Calculated properties

NaMg₃Al₆Si₆O₁₈(BO₃)₃(OH)₄ (R3m)
functional: r2SCAN
number of 3p electrons per aluminum atom in filled states: 0.7
occupied Al 3p band center relative to the valence band maximum: -4.40 eV
number of 1s electrons per hydrogen atom in filled states: 0.3
occupied H 1s band center relative to the valence band maximum: -6.09 eV
number of 3p electrons per silicon atom in filled states: 0.9
occupied Si 3p band center relative to the valence band maximum: -4.89 eV

C₉H₈Br₂O₃ (P2₁)
functional: r2SCAN+rVV10
number of 2p electrons per carbon atom in filled states: 2.6
occupied C 2p band center relative to the valence band maximum: -5.12 eV
number of 1s electrons per hydrogen atom in filled states: 0.6
occupied H 1s band center relative to the valence band maximum: -5.26 eV
number of 2p electrons per oxygen atom in filled states: 4.5
occupied O 2p band center relative to the valence band maximum: -3.81 eV

Hf3NiIr2Zn2Al (Amm2)
functional: r2SCAN
number of 5d electrons per hafnium atom in filled states: 3.2
centre of gravity of the occupied Hf 5d states with respect to the Fermi energy: -2.82 eV
number of 3d electrons per nickel atom in filled states: 8.9
centre of gravity of the occupied Ni 3d states with respect to the Fermi energy: -1.93 eV
number of 5d electrons per iridium atom in filled states: 8.0
centre of gravity of the occupied Ir 5d states with respect to the Fermi energy: -3.36 eV

Bi₃In₅S₁₂ (Ia3̄d)
functional: r2SCAN+rVV10
number of 6s electrons per bismuth atom in filled states: 2.0
occupied Bi 6s band center relative to the valence band maximum: -9.72 eV
number of 6p electrons per bismuth atom in filled states: 2.0
number of 5s electrons per indium atom in filled states: 0.9
occupied In 5s band center relative to the valence band maximum: -6.26 eV
number of 5p electrons per indium atom in filled states: 1.6

MgCrIr₄Ga₂ (P4/mmm)
functional: r2SCAN
number of 3d electrons per chromium atom in filled states: 4.9
centre of gravity of the occupied Cr 3d states with respect to the Fermi energy: -2.69 eV
number of 5d electrons per iridium atom in filled states: 8.1
centre of gravity of the occupied Ir 5d states with respect to the Fermi energy: -3.50 eV
number of 4s electrons per gallium atom in filled states: 1.2
centre of gravity of the occupied Ga 4s states with respect to the Fermi energy: -8.17 eV

Tb₄PtGa₁₂ (Im3̄m)
functional: r2SCAN
number of 4p electrons per gallium atom in filled states: 2.0
centre of gravity of the occupied Ga 4p states with respect to the Fermi energy: -3.52 eV

C₁₄H₁₀CuN₄O₆S₂ (P1̄)
functional: r2SCAN+rVV10
number of 2p electrons per nitrogen atom in filled states: 3.2
occupied N 2p band center relative to the valence band maximum: -4.55 eV
number of 1s electrons per hydrogen atom in filled states: 0.6
occupied H 1s band center relative to the valence band maximum: -6.57 eV
number of 3p electrons per sulfur atom in filled states: 3.5
occupied S 3p band center relative to the valence band maximum: -3.84 eV

LaMg₆Sn₂ (P4/mmm)
functional: r2SCAN
number of 5d electrons per lanthanum atom in filled states: 2.3
centre of gravity of the occupied La 5d states with respect to the Fermi energy: -2.02 eV
number of 4f electrons per lanthanum atom in filled states: 0.2
centre of gravity of the occupied La 4f states with respect to the Fermi energy: -1.25 eV
number of 5s electrons per tin atom in filled states: 1.6
centre of gravity of the occupied Sn 5s states with respect to the Fermi energy: -7.65 eV